Computed values

Within r2SCAN+rVV10, Li2ErCuBr6 [C2] is found to have a rigidity modulus of 10 GPa and a tensile modulus of 26 GPa. Within r2SCAN, Be2BO3F [R-3c] is found to have a magnetic moment of 0.00 μ_B/atom.